Calculated properties

With PBEsol, we obtain for V_{Ni}^{0} (next to 4 Fe and 8 Ni) in MnFeNi6 in P4/mmm (32-atom cell) a mean radial shift ⟨Δr⟩ of the defect's first neighbours (negative if inward) of -0.029 Å and a max. displacement of host atoms of 0.046 Å.
With r2SCAN, we obtain for V_{N}^{0} (next to 2 Ti and 4 W) in Ti2TaW3N6 in Pmm2 (24-atom cell) a N(E) within ~0.4 eV of E_F of 0.241 states/eV per atom.
With r2SCAN+SOC, we obtain for the (100) surface of NbW4 in C2/m (13.0 Å film) a vacuum work function of 4.4 eV.
Calculations on H_{O} (site 1 of 4) in HfW2TiO8 in Cmm2 (12.5% H) with r2SCAN yield a lattice parameter b of 6.869 Å and a c-axis lattice parameter of 5.824 Å.
Calculations on a (001)-oriented KGeTe3 surface in P-1 (6.5 Å film) with r2SCAN+rVV10 yield an EA of 3.5 eV.
With r2SCAN, we obtain for Nb5Si3 in I4/mcm a unit-cell edge length a of 6.585 Å and a c-axis lattice parameter of 11.89 Å. In the lab, it shows a = 6.57 Å (α, tetragonal).
Calculations on Mo substituting for V in NaAgV2O4F4 in P2/c (1 in 8) with r2SCAN yield a net spin magnetic moment per cell of 1 μ_B and a largest local magnetic moment (spin contribution) of 0.753 μ_B.
Calculations on SrTi3O7 in P21/m with MGGAC yield a computed band gap of 3.0 eV.